DFT results

Formula, Symmetry, Theory, Computed E_gap [eV]
AlGaNAs, "P3m1, no. 156", LDA, 0.00